First-principles data

With DFT (r2SCAN), we obtain for ordered Ge0.1Si0.9 (I-4) an enthalpy of formation of 0.00 eV atom⁻¹.
Calculations on RbLa2Ti2TaO10 (P21/c) with hybrid DFT (HSE06) yield a computed smallest direct band-gap energy E_g,dir of 4.08 eV.